DFT results

| crystal | symmetry | case | theory | remark | substitutional energy [eV] |
|---|---|---|---|---|---|
| B1 lithium chloride | - | S substitutional on Cl, 1 out of 27 | PBE+D4 | doubtful: it includes the strain energy of another functional's geometry | 3.39 |
| Ni2Zn2SbAs | P4mm | Ga substituting for As, 1 in 4 | PET-OMAD-S (machine-learned potential) | - | -0.24 |
| Cd$_3$Zn$_3$S$_5$Te | #156 | Al substitutional on Zn (site 1 of 3), 1 out of 9 | GGA-PBE | doubtful: it includes the strain energy of another functional's geometry | 0.40 |
| HfSiN$_2$O | #4 | Ga substitutional on Si, 1 out of 6 | r²SCAN | - | 4.33 |
| InAl$_2$P$_3$ | #8 | Cd substitutional on In, 1 out of 6 | GGA-PBE | - | 1.09 |
| Mg$_2$Hf$_3$O$_8$ | #186 | In substitutional on Mg (4-fold site), 1 out of 4 | r²SCAN | doubtful | 4.51 |
| Ag$_3$Bi | #221 | Pb substitutional on Bi, 1 out of 8 | TPSS | doubtful: it includes the strain energy of another functional's geometry | 0.07 |
| CaLaAlO$_4$ | #107 | Ge substitutional on Al, 1 out of 5 | r²SCAN | - | 6.09 |
| ordered Cd$_{0.75}$Zn$_{0.25}$Se | #215 | As substitutional on Se, 1 out of 16 | GGA-PBEsol | - | 1.98 |
| Sr3CrN3 | P63/m | Co substituting for Cr, 1 in 4 | SevenNet-0 (machine-learned potential) | - | 2.08 |
| MoN (molybdenum mononitride) | #38 | Nb substitutional on Mo, 1-in-16 doping, with -3% equibiaxial strain parallel to (10-10) | GGA-PBE | doubtful: it includes the strain energy of another functional's geometry | -1.58 |
| ordered In$_{0.5}$Ga$_{0.5}$Se | - | Si substitutional on Ga in a sheet, 1 out of 9 | PET-OMat-S+D3(BJ) (machine-learned potential) | - | 1.08 |
| TiMo2TaS8 | Pmm2 | Cl substituting for S (next to 1 Mo and 2 Ti), 1 in 32 | rev-vdW-DF2 | doubtful: it includes the strain energy of another functional's geometry | -0.93 |
| Sc$_2$In$_2$GaN$_5$ | #8 | C substitutional on N (site 4 of 5), 1 out of 15 | PW91 | doubtful: it includes the strain energy of another functional's geometry | 3.43 |
| Sn$_2$S$_2$SeTe | #156 | Bi substitutional on Te, 1 in every 4, with -0.75% equibiaxial strain parallel to (0001) in the ordered crystal's frame | r2SCAN+rVV10 | doubtful: it includes the strain energy of another functional's geometry | 0.16 |
| hexagonal La2O3 | P-3m1 | N substituting for O (6-fold site), 1 in 18 | MACE-MPA-0 (machine-learned potential) | - | 4.66 |
| Li (metallic lithium) | #164 | substitutional Ag dopant, 1 out of 72 | GGA-PBEsol | - | -0.44 |
| HfTiS$_2$Se$_2$ | #156 | P substitutional on S (next to 3 Hf), 1 out of 8 | rVV10 | - | 2.31 |
| W2Mo5 | C2/m | Ta substituting for Mo (site 3 of 3), 1 in 20 | WC | doubtful: it includes the strain energy of another functional's geometry | -0.56 |
| ordered NbAs$_{0.25}$P$_{0.75}$ | #9 | Se substitutional on P (site 2 of 3), 1 out of 12 | PET-OMat-S (machine-learned potential) | - | 0.50 |
| 1T-hafnium disulphide | #164 | P substitutional on S, 1 out of 18 | SCAN | doubtful: it includes the strain energy of another functional's geometry | 3.00 |
| In$_2$GaP$_3$ | #119 | Cd substitutional on Ga, 1 in every 5, with -1% equibiaxial strain parallel to (001) in the ordered crystal's frame | GGA-PBEsol | - | 1.26 |
| Nb$_3$B$_2$ | #127 | Hf substitutional on Nb (6-fold site), 1 out of 18 | GGA-PBE | - | 0.34 |
| RhO2 | P42/mnm | Sb substituting for Rh, 1 in 8 | PET-MAD-S 1.6 (machine-learned potential) | - | -1.98 |